Calculated properties

| Formula | Space group | System | Theory | Result | measured |
|---|---|---|---|---|---|
| AgNaZnSiTe4 | I-4 | on the lattice of AgCuZnSiTe4 | HSE06 hybrid DFT | calculated smallest direct gap 1.413 eV | - |
| w-aluminum nitride | - | sheared by +1.12% between the [11-20] and [1-100] axes | HISS | calculated smallest direct gap 6.766 eV; direction-averaged hole mass mh (harmonic mean) 0.694 mₑ; strain energy Es 0.573 meV per atom; shearing stress 1.589 GPa | unstrained AlN (wurtzite, P63mc): band gap 6.2 eV (300 K, direct) |
| Bi1 C3 Lu1 N6 | R3, rhombohedral | (0001) biaxial strain, ε = -2% | HSE06 hybrid DFT | calculated smallest direct gap 3.971 eV; strain energy Es 3.998 meV per atom; average in-plane stress (tensile positive) -1.748 GPa | - |
| KRb3Li4Te4 | I4mm | -1.5% biaxial strain in the (001) plane | HISS | calculated smallest direct gap 3.471 eV | - |
| AsN2F5 | Immm | - | DD-PBE0 | calculated smallest direct gap 10.93 eV | - |
| Au1 Cs3 Ge4 | Pmmn, orthorhombic | uniaxial [010] strain of -1.5% | BLYP | calculated smallest direct gap 1.054 eV | - |
| Cd1 Hg4 Mg1 S6 | Cm, monoclinic | - | HSE06 hybrid DFT | calculated smallest direct gap 1.381 eV | - |
| C9H5N | P-1, triclinic | (001) biaxial strain, ε = -0.75% | rVV10 | calculated smallest direct gap 2.837 eV | - |